We ran SevenNet-0 (machine-learned potential) on monoclinic Ni2 Pt2 W1 (#12) (remark: doubtful: it relaxed to a cell whose proportions differ from the given one's by over 8%) and found that its compression modulus is 254 GPa.
We ran PBEsol on tetragonal Ag1 Cu5 Pt4 (#123) and found that its compression modulus is 203 GPa.
We ran PBEsol on trigonal In3 Rh2 (#164) and found that its compression modulus is 132 GPa.
We ran PBEsol on trigonal Ge1 I1 K1 O6 (#149) and found that its compression modulus is 59 GPa.
We ran PET-OMat-S (machine-learned potential) on monoclinic As4 Ba1 Mg2 Sr2 (#12) and found that its compression modulus is 42 GPa.
When cubic Ge4 Ni4 Ti1 Zr3 (#215) is calculated with r2SCAN, the compression modulus is 151 GPa.
We ran HSEsol on rhombohedral Ga3 V1 Zn3 (#166) and found that its compression modulus is 110 GPa.
We ran PBEsol on tetragonal C1 Ge3 Si2 (#119) and found that its compression modulus is 98 GPa.
We ran PET-MAD-S 1.6 (machine-learned potential) on orthorhombic Bi1 Pb1 Ru1 (#43) and found that its compression modulus is 81 GPa.
We ran SevenNet-0 (machine-learned potential) on CaSn2 (R-3m) and found that its compression modulus is 29 GPa.
When cubic Cs1 N4 Rb1 V2 (#216) is calculated with HSE06, the compression modulus is 120 GPa.
When In2Ga2Se3Te (Pm) is calculated with r2SCAN+D3(BJ), the compression modulus is 27 GPa.